compound & symmetry & case & functional & remark & result \\
\hline
OH adsorbed on 4H-SiC(0001), with one OH on each top Si atom & - & molecular adsorption, coverage 1.02 nm⁻² & r²SCAN+rVV10 & not checked against measurements; a self-trapped state could be lower; the gap nearly closes, so it's sensitive to the cell and method; an idealized termination; at best metastable, as a reacted form is lower in r2SCAN+rVV10 & binding energy to the surface (negative if bound) -0.51 eV \\
gas-phase silylation Ru(CH3)Cp(CO)2 + Si2H6 → Ru(SiH3)Cp(CO)2 + SiH3CH3 & - & - & PBE0-D3(BJ)//ωB97X-D3(BJ) & not checked against measurements; part of the path wasn't followed, so the barrier may be higher & H(TS) − H(separated reactants) at 298 K on the singlet (S = 0) surface 134.5 kJ/mol \\
cubic titanium carbide (TiC) & Fm$\bar{3}$m, no. 225 & $\mathrm{H_{i}}$ diffusion, without tunneling correction & r²SCAN + harmonic transition-state theory & not checked against measurements; most of the impurity would be trapped at vacancies, so a measured diffusivity would be lower & diffusion coefficient ratio D(²H)/D(¹H) at 100 °C 0.16; diffusion coefficient ratio D(²H)/D(¹H) at 400 °C 0.39; diffusion coefficient ratio D(²H)/D(¹H) at 800 °C 0.55 \\
BN & F-43m & vacancy of B next to a vacancy of N, charge +1, spin 1/2, about Cs symmetry, nucleus: N with 4 B at 1.56 to 1.59 Å, 2.45 Å from the atom with the most spin & r²SCAN on HSE06 geometries & in a test radical the isotropic part was over 25% off the all-electron value & ¹⁴N isotropic hyperfine coupling constant 7.58 MHz; ¹⁴N anisotropic hyperfine constant b (A∥ = a + 2b) 2.41 MHz \\
F_i in a-In-Ga-O (In:Ga = 3:1) & - & site of a twofold-coordinated fluoride anion at charge -1, F–Ga and F–In distances of 1.86 and 2.55 Å respectively, Fermi energy at the conduction band edge, with respect to ½F$_{2}$ & r2SCAN & a learned potential made the glass; not checked against measurements; one site in one model & ΔE$_{f}$ (charge -1) -2.85 eV \\
hexagonal lanthanum oxide & P$\bar{3}$m1, no. 164 & $\mathrm{K_{i}}$ diffusion, path: the lowest for long-range travel within one plane, charge +1 & r2SCAN & not checked against measurements & lowest eigenvalue of the saddle-point elastic dipole tensor relative to the orientation-averaged ground state (positive for lattice expansion) -1.7 eV; intermediate principal component of the activation elastic dipole, saddle point minus orientation-averaged ground state (positive if it expands the crystal) 4.6 eV; largest principal value of the saddle-point elastic dipole tensor relative to the orientationally averaged ground-state dipole tensor (positive for lattice expansion) 25.5 eV \\
antipolar orthorhombic Pbca HfO$_{2}$ & - & in-plane cell vectors of the polar phase's (111) plane scaled by -3% biaxial strain, own orientation of lowest energy & LDA & not checked against measurements & film energy relative to the polar orthorhombic phase (Pca2_1) film -27.5 meV per formula unit \\
hydroxylated m-ZrO$_{2}$($\bar{1}$11) surface (4.5 bridging OH/nm²) & - & reaction [C4H8O]H* + MoO2Cl2 → [C4H8O]MoO2Cl* + HCl at a full inhibitor layer of butanal (bound by butanal + H* → C4H9O*; 3.0 per nm²), 10 Pa gas pressure, 1.33 nm² cell & transition-state theory on r²SCAN+rVV10 & not checked against measurements; with estimated vibrations & Arrhenius E$_{a}$ of the reaction from the adsorbed state at 400 °C 0.29 eV; lg(A/s⁻¹) for the forward reaction of the adsorbed reactant, T = 400 °C 13.2; log10 of the rate constant from the adsorbed state in s⁻¹ at 400 °C 11.1; log10 of the reverse rate constant in s⁻¹ at 400 °C 9.0; log10 of the reaction probability at 400 °C 0.0 \\
wurtzite GaN & P63mc & B on Ga's site next to a vacancy of Ga, net spin 3 μB at charge 0 and 2 μB at charge -1, in a metastable form at charge -1 & DD-r²SCAN & the spin is unsure; the carrier moves to other atoms on the way, and a lower barrier may exist; the carrier changes its orbital on the way; such barriers missed their lab check, and real ones can be far lower & non-radiative hole-capture barrier by Marcus theory, starting from charge state -1 0.62 eV \\
reaction C$_{2}$F$_{5}$I(g) + e⁻ → CF$_{2}$I(g) + CF$_{3}$⁺(g) + 2e⁻ & - & parent molecule: pentafluoroiodoethane & PBE0-D3(BJ)//ωB97X-D3(BJ) & - & thermochemical threshold at 0 K 12.70 eV \\
the intermediate in the aqueous cleavage of the Ga-As bond of Ga(OH)2(H2O)-AsH2 (a cluster model of GaAs) by acid hydrolysis with H3O⁺ & - & 6 further explicit waters, etchant at 1 mol/L, hydrolysis; at this point: with the bond whole and no new group other than water on the metal & B3LYP-D4/C-PCM & - & Ga–As distance to the leaving group 2.724 angstrom \\
amorphous Al$_{2}$O$_{3}$ with 7.2 OH groups/nm² & - & surface O atom (bonded to H and Al, and to Si of the adsorbate; donating an H bond to Cl; 0.5 Å below the adsorbate-free surface's top heavy atom) beside reacted SiMe2Cl2 (split into C2H6ClSi (on O) and Cl (with no bond to the surface)), adsorption density 0.90 nm⁻² & r²SCAN ΔSCF on r²SCAN+rVV10 geometries & its lab check passed, but had no case like this; one small patch, and a learned potential made the glass; the surface is metastable, as it has a lower form; other products may be lower & O 1s BE (vs. E$_{vac}$ of the adsorbate-free surface, one-point calibration to experiment) 538.10 eV; E$_{B}$(O 1s) − E$_{B}$(substrate O 1s) 2.07 eV; O 1s initial-state shift vs. the substrate line 1.65 eV; ΔBE_final(O 1s) vs. substrate peak 0.42 eV \\
Si(111):H with one H per top Si & - & etch step (*Si)3SiF + HF(g) + NH3(g) → (*Si)2SiF2 + *SiH + NH3(g) (HF breaking the Si-Si back bond, with NH3 as the proton's relay), periodic surface cell, 1.15 nm² in area & rev-vdW-DF2//r²SCAN+rVV10 & not checked against measurements & combined adsorption energy of the two reactant molecules before reaction (negative = exothermic) -0.92 eV; ΔE$_{rxn}$ (separated reactants → separated products) -0.51 eV; ΔE from separated reactants to adsorbed products, prior to desorption -0.72 eV; desorption energy of the volatile product 0.22 eV \\
substitutional W on the Al site at the Σ3 (112)[1$\bar{1}$0] symmetric tilt grain boundary of CsCl-type RuAl & - & substitutional at the most open Al site, one solute per 0.87 nm² & r2SCAN & not checked against measurements; the host has moments that may be an artifact & solute segregation energy, referenced to a substitutional site in bulk RuAl (negative values favour segregation) -0.26 eV \\
gas-phase reaction SnH3(OEt) → SnH3 + OEt & - & - & ωB97M(2)//PBE0-D3(BJ) & not checked against measurements & bond dissociation enthalpy, ΔH_298 327.3 kJ/mol \\
P on the Al site at the Σ3 (111)[1$\bar{1}$0] symmetric tilt grain boundary of CsCl-type NiAl & - & solute coverage 7.04 atoms/nm² & r²SCAN + Landauer transport & this method missed its lab check on pure metals' clean boundaries; may not be converged & Δγ$_{GB}$ (specific resistance change from the clean GB) 0.803 fΩ m²; RA product 1.50 fΩ m²; mean probability of electron backscattering at the interface 61.9 %; conductance per area from the Landauer formula 0.4118 ×10¹⁵ S/m² \\